Simulation summary

[DFT-LDA] Li2FeO3 [Cmc21]: largest atomic spin magnetic moment = 2.356 μB
[PBE+D3(BJ)] NaLiH2 [No. 123], (001) biaxial strain, ε = +1%: electron effective mass = 0.46 mₑ